Calculated properties

AM05 gives rhombohedral As4Cd3HgSb4 in R3m, rhombohedral (+1.5% equibiaxial strain in (0001)) a density of states within about 0.4 eV of the Fermi level of 0.391 states/eV per atom and a mean in-plane stress, positive in tension of 1.132 GPa. DFT (PBEsol) predicts that Al5As4Sb in R3m has a lowest optical phonon at the zone centre (negative if imaginary) of 42.60 cm⁻¹. LDA (VWN) gives cubic Pd3Zn in Pm-3m, cubic a theoretical band gap of 0.00 eV. DFT (LDA) predicts that tetragonal AuMgP in P4/nmm, tetragonal has an energy of formation of -0.28 eV/atom.